HSE06+D3(BJ) gives V₃S₅Se [P3m1] an energy of formation of -1.09 eV per atom.
r2SCAN+rVV10 predicts that SnSiO₄ [Cmmm] has an energy of formation of -2.38 eV per atom.
r2SCAN meta-GGA predicts that Al₄AuPdY₂ [Amm2] has an energy of formation of -0.81 eV per atom.
rev-vdW-DF2 gives In₄AgNi [P4/mmm] (remark: doubtful: it includes the strain energy of another functional's geometry) an energy of formation of -0.06 eV per atom.
PET-MAD-S 1.6 (machine-learned potential) predicts that Al₅ScN₆ [P3m1] has an energy of formation of -1.64 eV per atom.
r2SCAN meta-GGA gives In₄Au₂Pd [R-3m] an energy of formation of -0.35 eV per atom.
r2SCAN meta-GGA gives AlInAgZr [Pmmm] an energy of formation of -0.33 eV per atom.
DFT-LDA predicts that BiAg₃Te₄ [C2/m] (remark: doubtful: it includes the strain energy of another functional's geometry) has an energy of formation of -0.01 eV per atom.
r2SCAN+D3(BJ) predicts that AlPS₂Se₂ [C2] has an energy of formation of -0.61 eV per atom.
MS-PBEl predicts that TiAuAl [P-62m] has an energy of formation of -0.57 eV per atom.
r2SCAN meta-GGA predicts that SrS₂ (strontium disulfide) [I4/mcm] has an energy of formation of -1.64 eV per atom.
DFT (PBEsol) predicts that MgAl2GeO6 [R3] has an energy of formation of -2.64 eV per atom.
DFT (PBEsol) predicts that B₂Al₂NAsP₂ [C2] has an energy of formation of -0.38 eV per atom.
In the lab, CaN6 (Fddd) shows a formation enthalpy of 3.5 kcal/mol (298 K). DFT (PBEsol) gives CaN₆ [Fddd] an energy of formation of -0.24 eV per atom.
DFT (PBEsol) predicts that Co₃Ni [Pm-3m] has an energy of formation of 0.00 eV per atom.
r2SCAN meta-GGA predicts that NaFeI4 [I-4] has an energy of formation of -0.86 eV per atom.